compound, case, method, remark, "core-level Co 2p3/2 binding energy (from the Fermi level, calibrated to one measured line) [eV]"
clean Co(0001), "surface Co atom (bonded to 9 Co, and to C of the adsorbate; 0.4 Å above the adsorbate-free surface's top heavy atom) beside intact adsorbed 1,3-dimethylimidazol-2-ylidene, adsorbate coverage of 1.19 per nm²", r2SCAN ΔSCF on r2SCAN+rVV10 geometries, "its lab check passed, but had no case like this; its calibration, in a metal, may not carry over; about the mean of a spin-split line", 778.41
"bare CoSi2(111), ending in a Si-Co-Si trilayer", "surface Co atom (bonded to 7 Si, and to Hf of the adsorbate; 0.5 Å below the adsorbate-free surface's top heavy atom) beside intact adsorbed HfI4, coverage 0.91 per nm²", r2SCAN ΔSCF on r2SCAN+rVV10 geometries, "its lab check passed, but had no case like this; its calibration, in a metal, may not carry over; at best metastable, as a reacted form is lower", 778.75